Simulation summary

We ran r2SCAN+rVV10 on LiMgPdSn-type HfVCrAl and found that its atomic volume is 16.3 Å^3/atom.